Simulation summary

Q: What does TASK give for P substituting for O in a sheet of HPbOI (16.7% P) (remark: doubtful)?
A: The total spin magnetic moment of the cell is 0.500 μ_B and the highest spin moment of any atom is 0.144 μ_B.

Task: estimate the PBEsol result for the neutral point defect V_Cd (site 4 of 4) in trigonal ZnHgCd4S6 (P3m1) (supercell of 36 atoms) (remark: doubtful: the moment doesn't fit the electron count, so bands are partly filled on this k-mesh).
Answer: total spin magnetic moment of the cell 0.837 μ_B and highest spin moment of any atom 0.102 μ_B

Task: estimate the rMS-RPBEl result for Se substituting for Cl in Na3InCl6 (R-3) (1 in 18).
Answer: total spin magnetic moment of the cell 1 μ_B and highest spin moment of any atom 0.536 μ_B

Task: estimate the PBEsol result for the point defect Ga_N in cubic silver tetracyanoborate (P-43m) (1 of 16 replaced).
Answer: total spin magnetic moment of the cell 2 μ_B and highest spin moment of any atom 0.761 μ_B

Task: estimate the r²SCAN+D3(BJ)-ATM result for the point defect Na_Ba (8-fold site) in monoclinic Sn2Ba3O7 (P2/m) (1 of 6 replaced).
Answer: total spin magnetic moment of the cell 1 μ_B and highest spin moment of any atom 0.272 μ_B

Q: What does vdW-DF-cx give for Fe substituting for Cu in chalcopyrite CuAlSe2 (I-42d) (1 in 8)?
A: The total spin magnetic moment of the cell is 3.032 μ_B and the highest spin moment of any atom is 2.823 μ_B.

Q: What does r²SCAN+rVV10 give for Cr substituting for Ti in 1T-TiS2 (P-3m1) (1 in 9) (remark: doubtful: the moment doesn't fit the electron count, so bands are partly filled on this k-mesh)?
A: The total spin magnetic moment of the cell is 2.742 μ_B and the highest spin moment of any atom is 2.677 μ_B.

Q: What does vdW-DF2 give for the point defect Co_Ni in hexagonal barium nickel trioxide (P63mc) (1 of 6 replaced)?
A: The total spin magnetic moment of the cell is 1 μ_B and the highest spin moment of any atom is 0.614 μ_B.